Computed values

crystal, symmetry, case, theory, remark, result
Cu2NiSn, "Pm, No. 6", [001]–[010] shear strain: +4.5%, PET-OMat-S (machine-learned potential), -, energy difference ΔE with respect to the unstrained lattice 4.221 meV per atom; shear stress σs 2.074 GPa
IrSb3, "Im-3, No. 204", under uniaxial strain of -1.6% in the [111] direction, MACE-MPA-0+D3(BJ) (machine-learned potential), -, energy difference ΔE with respect to the unstrained lattice 3.008 meV per atom; σ_uniaxial (tensile > 0) -2.373 GPa
Ga3Al3NP5, "Cm, No. 8", under uniaxial strain of +1% in the [010] direction, PBE, -, energy difference ΔE with respect to the unstrained lattice 0.735 meV per atom; σ_uniaxial (tensile > 0) 1.265 GPa
Na2ZnGe, Cmcm, +1.2% shear strain between [010] and [100], PBE, -, energy difference ΔE with respect to the unstrained lattice 0.157 meV per atom; shear stress σs 0.121 GPa
SnO, -, "two-dimensional (2D) nanosheet, uniaxial strain of -1.5% parallel to the shortest primitive vector", PBEsol, -, energy difference ΔE with respect to the unstrained lattice -0.135 meV per atom; uniaxial stress (tension positive) 0.073 N/m
AgLaNCl, "R3m, No. 160", ε_biax = +3% in the (0001) plane, WC, -, energy difference ΔE with respect to the unstrained lattice 14.46 meV per atom; average in-plane stress (σxx + σyy)/2 (tensile > 0) 3.869 GPa
BaSrHf2O6, "P4/mmm, No. 123", under uniaxial strain of -1% in the [110] direction, r2SCAN, -, energy difference ΔE with respect to the unstrained lattice 1.239 meV per atom; σ_uniaxial (tensile > 0) -2.658 GPa
Fe3CoPtNi, "P3m1, No. 156", ε_biax = -0.75% in the (0001) plane, EAM (force field), -, energy difference ΔE with respect to the unstrained lattice 1.716 meV per atom; average in-plane stress (σxx + σyy)/2 (tensile > 0) -3.228 GPa
MoFeNi2, Pmmm, "+3% biaxial strain in the (001) plane, other dimensions held", MACE-MPA-0 (machine-learned potential), -, energy difference ΔE with respect to the unstrained lattice 29.45 meV per atom; average in-plane stress (σxx + σyy)/2 (tensile > 0) 12.02 GPa
ordered K0.5Na0.5F, "R-3m, No. 166", [11-20]–[0001] shear strain: +4.5%, PBEsol, -, energy difference ΔE with respect to the unstrained lattice 2.726 meV per atom; shear stress σs 1.258 GPa
CdHgZnS3, P3m1, +2% biaxial strain in the (0001) plane, Stillinger-Weber (force field), -, energy difference ΔE with respect to the unstrained lattice 7.860 meV per atom; average in-plane stress (σxx + σyy)/2 (tensile > 0) 2.655 GPa
CdSn5O6, "Cm, No. 8", under uniaxial strain of -0.75% in the [100] direction, LDA, -, energy difference ΔE with respect to the unstrained lattice 0.266 meV per atom; σ_uniaxial (tensile > 0) -0.704 GPa
D019 YAl3, "P63/mmc, No. 194", ε_biax = -2.4% in the (0001) plane, PET-OMAD-S (machine-learned potential), -, energy difference ΔE with respect to the unstrained lattice 8.164 meV per atom; average in-plane stress (σxx + σyy)/2 (tensile > 0) -2.917 GPa
Cd6TeS3Se2, Cm, +1% biaxial strain in the (001) plane, Stillinger-Weber (force field), -, energy difference ΔE with respect to the unstrained lattice 1.749 meV per atom; average in-plane stress (σxx + σyy)/2 (tensile > 0) 1.022 GPa
KLaTi2O6, "Amm2, No. 38", ε_biax = +0.5% in the (001) plane, PET-OMAD-S (machine-learned potential), -, energy difference ΔE with respect to the unstrained lattice 0.620 meV per atom; average in-plane stress (σxx + σyy)/2 (tensile > 0) 1.653 GPa
Fe3PtPdNi, "Amm2, No. 38", under uniaxial strain of +1.6% in the [100] direction, SevenNet-0 (machine-learned potential), -, energy difference ΔE with respect to the unstrained lattice 1.468 meV per atom; σ_uniaxial (tensile > 0) 2.174 GPa
rock salt NaBr, "Fm-3m, No. 225", "+1.5% biaxial strain parallel to (111), zero out-of-plane strain", r2SCAN+D3(BJ), -, energy difference ΔE with respect to the unstrained lattice 1.929 meV per atom; average in-plane stress (σxx + σyy)/2 (tensile > 0) 0.790 GPa
MnCoPd2, Pmmm, "+2.4% biaxial strain in the (100) plane, other dimensions held", PET-OMat-S (machine-learned potential), -, energy difference ΔE with respect to the unstrained lattice 15.92 meV per atom; average in-plane stress (σxx + σyy)/2 (tensile > 0) 7.236 GPa
ordered Ge0.5Si0.5O2, "C2, No. 5", "-3% biaxial strain parallel to (001), zero out-of-plane strain", PET-MAD-S 1.6 (machine-learned potential), -, energy difference ΔE with respect to the unstrained lattice 6.539 meV per atom; average in-plane stress (σxx + σyy)/2 (tensile > 0) -2.380 GPa
GeSi2, "P3m1, No. 156", "-3% strain along [0001], no Poisson relaxation", PBEsol, -, energy difference ΔE with respect to the unstrained lattice 11.01 meV per atom; σ_uniaxial (tensile > 0) -5.664 GPa
SnSb, "Pmna, No. 53", ε_biax = -1% in the (001) plane, PBE, doubtful, energy difference ΔE with respect to the unstrained lattice 1.561 meV per atom
2H-SiC, "P63mc, No. 186", under uniaxial strain of +1.2% in the [1-100] direction, PBEsol+D3, -, energy difference ΔE with respect to the unstrained lattice 2.225 meV per atom; σ_uniaxial (tensile > 0) 5.703 GPa
wurtzite AlN, P63mc, +1.2% biaxial strain in the (0001) plane, PBEsol, -, energy difference ΔE with respect to the unstrained lattice 4.085 meV per atom; average in-plane stress (σxx + σyy)/2 (tensile > 0) 5.143 GPa
HfMoN2, "P-3m1, No. 164", ε_biax = +1% in the (0001) plane, PET-OMat-S (machine-learned potential), -, energy difference ΔE with respect to the unstrained lattice 2.165 meV per atom; average in-plane stress (σxx + σyy)/2 (tensile > 0) 3.197 GPa